Simulation summary

CH3O adsorbate on Ir(111) with a preadsorbed Me-amd density of 2.5 nm⁻², 1.61 nm² cell, Me-amd: N,N'-dimethylacetamidinate
functional: r2SCAN+rVV10//rev-vdW-DF2
remark: the same calculation in rev-vdW-DF2 missed its lab check on clean surfaces; the clean surface's cell may differ in width
change in adsorbate binding energy from the clean surface (positive = weakened, negative = strengthened): 0.01 eV

(CH3)3CNH2(ads) on Mo(110) with an initial acetylacetonate coverage of 2.3 per nm², 1.75 nm² cell, acac: acetylacetonate
functional: RPBE//rev-vdW-DF2
remark: the same calculation in rev-vdW-DF2 missed its lab check on clean surfaces; the layer has a lower arrangement that the search missed; the clean surface's cell may differ in width
change in adsorbate binding energy from the clean surface (positive = weakened, negative = strengthened): 1.05 eV